Calculated properties

AlInCu2O4 (Pmma), neutral aluminum vacancy defect, supercell of 32 atoms
functional: AM05
net spin magnetisation per cell: 2.998 Bohr magnetons
maximum atom-resolved spin moment: 0.314 Bohr magnetons

AuPd2Pt9 (P4/mmm), substitutional nickel impurity at the platinum site (site 3 of 4), 1 out of 36
functional: DFT-PBEsol
remark: doubtful
net spin magnetisation per cell: 2.073 Bohr magnetons

ilmenite NiTiO3 (R-3), Se substituting for Ti, 1 in 8
functional: DFT-PBEsol
remark: not the ground state
net spin magnetisation per cell: 16 Bohr magnetons
maximum atom-resolved spin moment: 1.525 Bohr magnetons

thortveitite (Sc2Si2O7) (C2/m), Gd substituting for Sc, 1 in 8
functional: DFT-r2SCAN
net spin magnetisation per cell: 7 Bohr magnetons
maximum atom-resolved spin moment: 6.752 Bohr magnetons

alpha-sodium monouranate, substitutional nitrogen impurity at the oxygen site (5-fold site), doped with 6.25% nitrogen
functional: DFT-r2SCAN
net spin magnetisation per cell: 1 Bohr magnetons
maximum atom-resolved spin moment: 0.429 Bohr magnetons

ordered SrS0.2Se0.8 (I4/mmm), neutral strontium vacancy defect (next to 4 S and 2 Se), supercell of 30 atoms
functional: N12
remark: doubtful: the moment doesn't fit the electron count, so bands are partly filled on this k-mesh
net spin magnetisation per cell: 1.387 Bohr magnetons
maximum atom-resolved spin moment: 0.403 Bohr magnetons

SnPb2Br6 (R-3m), substitutional gallium impurity at the tin site, 1 out of 4
functional: r²SCAN+rVV10
net spin magnetisation per cell: 1 Bohr magnetons
maximum atom-resolved spin moment: 0.360 Bohr magnetons

TaHfS2Se2, substitutional vanadium impurity at the hafnium site in a sheet, 1 out of 6
functional: DFT-r2SCAN
net spin magnetisation per cell: 1.053 Bohr magnetons
maximum atom-resolved spin moment: 2.097 Bohr magnetons

MnFrSb (P4/nmm), substitutional phosphorus impurity at the antimony site, 1 out of 8
functional: GAM
net spin magnetisation per cell: 0.000 Bohr magnetons
maximum atom-resolved spin moment: 4.192 Bohr magnetons

TiGaF5 (C2/c), Sc substituting for Ti, 1 in 4
functional: DFT-PBEsol
net spin magnetisation per cell: 1 Bohr magnetons

SrCaU2O8 (P2/m), neutral O vacancy (site 2 of 4), 24-atom cell
functional: optPBE-vdW
net spin magnetisation per cell: 2 Bohr magnetons
maximum atom-resolved spin moment: 0.828 Bohr magnetons

hexagonal gallium nitride, substitutional gold impurity at the gallium site, 1 out of 18
functional: r²SCAN+D3(BJ)
net spin magnetisation per cell: 2 Bohr magnetons
maximum atom-resolved spin moment: 0.494 Bohr magnetons

ordered La2S0.5Se2.5 (Immm), neutral lanthanum vacancy defect (next to 6 Se), supercell of 30 atoms
functional: optB88-vdW
remark: doubtful: the moment doesn't fit the electron count, so bands are partly filled on this k-mesh
net spin magnetisation per cell: 0.666 Bohr magnetons
maximum atom-resolved spin moment: 0.103 Bohr magnetons

α-Ga4GeO8 (C2/m), Hg substituting for Ga (6-fold site), 1 in 8
functional: r²SCAN+rVV10
net spin magnetisation per cell: 1 Bohr magnetons
maximum atom-resolved spin moment: 0.266 Bohr magnetons

OsCoF6 (R-3), substitutional chromium impurity at the cobalt site, 1 out of 4
functional: PBEsol+U
net spin magnetisation per cell: 19 Bohr magnetons
maximum atom-resolved spin moment: 2.959 Bohr magnetons

TaLaBa2O6 (R-3), substitutional calcium impurity at the tantalum site, 1 out of 4
functional: DFT-r2SCAN
net spin magnetisation per cell: 3 Bohr magnetons
maximum atom-resolved spin moment: 0.435 Bohr magnetons

HfMnF6 (Fm-3m), neutral native hafnium interstitial, supercell of 32 atoms
functional: DFT (LDA)
net spin magnetisation per cell: 22 Bohr magnetons
maximum atom-resolved spin moment: 4.438 Bohr magnetons

CaNiF6 (R-3), O substituting for F, 1 in 24
functional: DFT-PBEsol
net spin magnetisation per cell: 1 Bohr magnetons
maximum atom-resolved spin moment: 0.738 Bohr magnetons

In2Sc3YN6 (P2/m), substitutional carbon impurity at the nitrogen site (next to 4 In and 2 Sc), 1 out of 12
functional: DFT-PBEsol
remark: doubtful: the moment doesn't fit the electron count, so bands are partly filled on this k-mesh
net spin magnetisation per cell: 0.754 Bohr magnetons
maximum atom-resolved spin moment: 0.182 Bohr magnetons

iron vanadate (I-4m2), substitutional tin impurity at the vanadium site, 1 out of 4
functional: EV93
remark: doubtful
net spin magnetisation per cell: 0.086 Bohr magnetons
maximum atom-resolved spin moment: 3.640 Bohr magnetons

MgScCrS4 (Imma), Ti substituting for Sc, 1 in 4
functional: DFT-PBEsol
remark: doubtful: the moment doesn't fit the electron count, so bands are partly filled on this k-mesh
net spin magnetisation per cell: 12.75 Bohr magnetons
maximum atom-resolved spin moment: 2.779 Bohr magnetons

scandium oxyfluoride (Fddd), substitutional magnesium impurity at the scandium site, 1 out of 8
functional: DFT-r2SCAN
net spin magnetisation per cell: 1 Bohr magnetons
maximum atom-resolved spin moment: 0.199 Bohr magnetons

Fr2HCl (R-3m), substitutional barium impurity at the francium site, 1 out of 14
functional: r²SCAN+D3(BJ)-ATM
remark: doubtful: the moment doesn't fit the electron count, so bands are partly filled on this k-mesh
net spin magnetisation per cell: 0.750 Bohr magnetons
maximum atom-resolved spin moment: 0.020 Bohr magnetons

beta-silicon carbide, substitutional vanadium impurity at the silicon site, 1 out of 27
functional: PBEsol+SOC
net spin magnetisation per cell: 0.927 Bohr magnetons
maximum atom-resolved spin moment: 0.801 Bohr magnetons
highest atom-resolved orbital moment mL in absolute value: 0.020 Bohr magnetons

ordered Sr0.75Ca0.25O (Pm-3m), substitutional fluorine impurity at the oxygen site (next to 6 Sr), 1 out of 16
functional: DFT-r2SCAN
remark: doubtful: the moment doesn't fit the electron count, so bands are partly filled on this k-mesh
net spin magnetisation per cell: 0.769 Bohr magnetons
maximum atom-resolved spin moment: 0.025 Bohr magnetons

ordered Mg0.5Cd0.5Te (R3m), substitutional gallium impurity at the magnesium site (site 1 of 2), 1 out of 8
functional: TM
remark: doubtful: the moment doesn't fit the electron count, so bands are partly filled on this k-mesh
net spin magnetisation per cell: 0.556 Bohr magnetons
maximum atom-resolved spin moment: 0.137 Bohr magnetons

CaV2O6 (C2/m), W substituting for V, 1 in 6
functional: GAM
net spin magnetisation per cell: 0.999 Bohr magnetons
maximum atom-resolved spin moment: 0.301 Bohr magnetons

orpiment (arsenic trisulfide) (P21/c), substitutional antimony impurity at the sulfur site (site 1 of 3), 1 out of 24
functional: optB86b-vdW
net spin magnetisation per cell: 1 Bohr magnetons
maximum atom-resolved spin moment: 0.271 Bohr magnetons

CdAl8Mn3Si (Cm), dopants on mutually distant sites
functional: DFT-PBEsol
net spin magnetisation per cell: 3.941 Bohr magnetons
maximum atom-resolved spin moment: 1.120 Bohr magnetons

FeIn7Se8 (P3m1), near configuration
functional: rVV10
net spin magnetisation per cell: 8 Bohr magnetons
maximum atom-resolved spin moment: 3.285 Bohr magnetons
defect pairing energy (negative when pairing is favourable): 0.045 eV

Y2MnS4 (I41/amd), La substituting for Y, 1 in 8
functional: DFT-r2SCAN
net spin magnetisation per cell: 20 Bohr magnetons
maximum atom-resolved spin moment: 4.446 Bohr magnetons

HgBr2 (P-3m1), neutral Cu interstitial, 27-atom cell
functional: r²SCAN+D3(BJ)
remark: doubtful: the moment doesn't fit the electron count, so bands are partly filled on this k-mesh
net spin magnetisation per cell: 0.750 Bohr magnetons
maximum atom-resolved spin moment: 0.227 Bohr magnetons